{"formula": "molybdenum (100) (clean starting surface, added sulfur coverage 7.6 nm⁻²)", "case": "recoil ejection of S from the surface, outward normal impulse on an outermost sulfur atom bound to the surface via 5 molybdenum neighbors, recoil energy 5.938 eV, one trajectory in a 0.79 nm² simulation cell at 0 K", "xc": "r2SCAN molecular dynamics", "magnetic moment within the S's atomic spheres (at 9 fs) [μB]": 0.00, "magnetic moment within the S's atomic spheres (at 19.42 fs) [μB]": 0.00, "magnetic moment within the S's atomic spheres (at 32.62 fs) [μB]": 0.00, "magnetic moment within the S's atomic spheres (at 47.56 fs) [μB]": 0.75, "magnetic moment within the S's atomic spheres (at 71.45 fs) [μB]": 0.87, "magnetic moment within the S's atomic spheres (at 101.17 fs) [μB]": 0.94}